Computed values

| Formula | Space group | Case | Method | Result |
|---|---|---|---|---|
| Sr₇H₁₂Br₂ | P6̄ | at T = 300 K | r²SCAN | lattice thermal conductivity (a) 3.3 W/(m K); lattice thermal conductivity (b) 3.3 W/(m K); lattice thermal conductivity (c) 6.0 W/(m K) |
| HfNBr | Pmmn | at 300 K | r²SCAN+rVV10 | lattice thermal conductivity (a) 16 W/(m K); lattice thermal conductivity (b) 12 W/(m K); lattice thermal conductivity (c) 0.87 W/(m K) |
| Hg₂SnSiAs₄ | I4̄ | at T = 300 K | r²SCAN+rVV10 | lattice thermal conductivity (a) 0.94 W/(m K); lattice thermal conductivity (b) 0.94 W/(m K); lattice thermal conductivity (c) 0.77 W/(m K) |
| Ga4SiO8 | C2/m | at 600 K | r²SCAN | lattice thermal conductivity (a) 3.7 W/(m K); lattice thermal conductivity (b) 7.7 W/(m K); lattice thermal conductivity (c) 4.6 W/(m K) |
| Mg₂GeSe₄ | Pnma | at T = 300 K | r²SCAN | lattice thermal conductivity (a) 1.9 W/(m K); lattice thermal conductivity (b) 2.6 W/(m K); lattice thermal conductivity (c) 3.7 W/(m K) |
| YbOCl | R3̄m | at T = 600 K | r²SCAN+rVV10 | lattice thermal conductivity 6.0 W/(m K); isotopically pure lattice thermal conductivity 6.1 W/(m K); lattice thermal conductivity in 100 nm grains 4.4 W/(m K); lattice thermal diffusivity 2.8 mm²/s; isochoric heat capacity 2.18 MJ/(m³ K); heat capacity weighted anharmonic linewidth percent of frequency 2.4 |
| K₆MnTe₄ | P6₃mc | at T = 300 K | r²SCAN+rVV10 | lattice thermal conductivity (a) 0.67 W/(m K); lattice thermal conductivity (b) 0.67 W/(m K); lattice thermal conductivity (c) 0.68 W/(m K) |
| TbNbO₄ | C2/c | at T = 600 K | r²SCAN | lattice thermal conductivity 2.7 W/(m K); isotopically pure lattice thermal conductivity 2.7 W/(m K); lattice thermal conductivity in 100 nm grains 2.3 W/(m K); lattice thermal diffusivity 0.86 mm²/s; isochoric heat capacity 3.08 MJ/(m³ K); heat capacity weighted anharmonic linewidth percent of frequency 5.2 |